| crystal | case | theory | remark | result |
|---|---|---|---|---|
| hydroxylated (001) face of monoclinic-phase HfO2 bearing 7.6 bridging OH groups per square nanometer | surface O atom (bonded to 2 Hf, and to Hf of the adsorbate; 0.1 Å below the adsorbate-free surface's top heavy atom; O-Hf 2.13 to 2.15 Å, O-adsorbate Hf 2.00 Å) beside the adsorbed product of the step O-H* + O-Hf(NMe2)3* → (O)2Hf(NMe2)2* + HNMe2 (earlier: Hf(NMe2)4 binds at O-H and loses NMe2 as HNMe2), adsorption density 0.95 nm⁻² | r2SCAN on r2SCAN+rVV10 geometries | the product may have lower forms | ground-state QTAIM charge of O -1.31 e; O Bader charge (core-hole state, incl. hole charge) -0.79 e |
| baddeleyite (ZrO2) | complex formed by a substitutional germanium impurity at the zirconium site and a substitutional gallium impurity at the zirconium site, charge -3, atom: O with 1 Ga at 1.93 Å and 2 Zr at 2.13 to 2.16 Å, 1.9 Å from the defect | DFT (r2SCAN) | - | O Bader charge q (ground state) -1.29 e; O Bader charge variation ΔQ with respect to the perfect lattice 0.07 e |
| hydroxylated (0001) surface of wurtzite ZnO with 5.6 bridging OH groups per nm² | surface O atom (bonded to H and 2 Zn; donating an H bond to O; 0.2 Å above the adsorbate-free surface's top heavy atom) beside intact adsorbed H2S, adsorption density 0.92 nm⁻² | r2SCAN on r2SCAN+rVV10 geometries | the slab has an unscreened polarization field; at best metastable, as a reacted form is lower; a bond of the surface opens | ground-state QTAIM charge of O -1.32 e; O Bader charge (core-hole state, incl. hole charge) -0.83 e |
| bixbyite In2O3 | complex formed by a substitutional tungsten impurity at the indium site and a substitutional gallium impurity at the indium site, net charge +3, at the In lattice position having 6 O atoms 2.13 to 2.23 Å away | DFT (r2SCAN) | - | Bader partial charge q on one oxygen atom lying 1.1 Å from the defect center -1.27 e; Bader partial charge q on one oxygen atom lying 1.5 Å from the defect center -1.15 e; Bader partial charge q on one oxygen atom lying 2.4 Å from the defect center -1.28 e; Bader partial charge q on one oxygen atom lying 2.6 Å from the defect center -1.27 e; Bader charge of one O atom 2.8 Å from the defect center (lower value of the 2 types at that distance) -1.27 e; Bader charge on a single O atom at 2.8 Å from the defect centre, the higher of 2 distinct values there -1.19 e |